First-principles data

Within HSE06 (partly with r²SCAN force constants) + T-matrix, Ca_Sn in rutile tin dioxide [P42/mnm] (charge -2) (remark: not checked against measurements; the defect's scattering is probably a little low; a charged defect's resonance can depend on the cell's size) is found to have a lowest phonon scattering resonance frequency (sharp or broad) from phase-shift analysis of 6.5 THz.
The reaction SH* → S* + H* (decomposition of an adsorbed fragment; the group's H moves to a surface Ge atom that is bonded to its site, and its S atom bonds to a surface Ge atom that is two bonds from its site) at neighbouring atoms of two dimers in one row (Ge-SH and Ge-H) on (001)-(2×1) surface of Ge, clean away from the reaction site (2.56 nm² cell) was studied in r²SCAN+rVV10 (remark: this method missed its lab check on barriers; a state with two lone dangling bonds may have a lower, spin-polarized form), where its activation energy Ea equals 1.14 eV and its barrier for the reverse reaction equals 0.85 eV.
Within hybrid DFT (HSE06), Nb_Hf–Si_Hf in monoclinic hafnium oxide (net spin 1 μB at charge 0 and 2 μB at charge -1, in a metastable form at charge -1) (remark: the host also self-traps holes; such values missed their lab check) is found to have a photoluminescence linewidth at 0 K for recombination of a valence-band hole with the defect in charge state -1 of 0.54 eV.
Within DFT (LDA), Mn at the Σ19 (331) symmetric tilt grain boundary about [1-10] in fcc Cu (substituting for Cu, 3.59 solute atoms per nm²) is found to have a magnetic moment of the Mn solute of 3.22 Bohr magnetons.